Calculations on an added Sn atom in a-Ta4N (relaxed from the largest voids, site-averaged) with PBEsol on r2SCAN geometries (remark: the same calculation in r2SCAN missed its lab check; a learned potential made the glass; single hops understate the barrier to diffusion) yield an Em of the easiest single hop of 2.24 eV and an E_sol at the saddle point of the easiest hop, referenced to bulk Sn of 2.31 eV. Calculations on an added Sb atom in a-W50Si20N30 (relaxed from the largest voids, site-averaged) with r2SCAN meta-GGA (remark: this method missed its lab check; a learned potential made the glass; a lower path may be missing; other atoms move most in some hops; single hops understate the barrier to diffusion) yield an Em of the easiest single hop of 1.63 eV. Calculations on an extra V atom in amorphous Ta2N (relaxed from the largest voids, mean over sites) with RPBE on r2SCAN geometries (remark: the same calculation in r2SCAN missed its lab check; a learned potential made the glass; the glass settled further at some sites; single hops understate the barrier to diffusion) yield an Em of the easiest single hop of 1.48 eV and an E_sol at the saddle point of the easiest hop, referenced to bulk V of 1.24 eV. With r2SCAN meta-GGA, we obtain for an added Ta atom in a-TiB2 (relaxed from the largest voids, site-averaged) (remark: this method missed its lab check; a learned potential made the glass; the glass settled further at some sites; single hops understate the barrier to diffusion) an Em of the easiest single hop of 3.49 eV and an E_sol at the saddle point of the easiest hop, referenced to bulk Ta of 2.33 eV.